Calculated properties

## Mg2Pb2SnS5 (R3m), at 4 GPa
r²SCAN+SOC results
remark: doubtful: the gap is so narrow that the bands may be crossed or inverted
computed band gap: 0.10 eV